{"formula": "gate stack of 5 nm HfO₂ on 3 nm SiO₂ with isolated Sn dopants in the HfO₂", "xc": "HSE06 defect levels and relaxation energies in a Poisson and trap-rate device model", "memory window [V]": 3.17, "log₁₀(t_ret/s)": 3.62, "log10 erase time (s)": -3.31}